Simulation summary

We ran DFT (PBE) on Na2TaNbO6 in R-3, No. 148 (remark: without LO-TO splitting) and found that its highest optical phonon frequency at Γ is 901 cm^-1.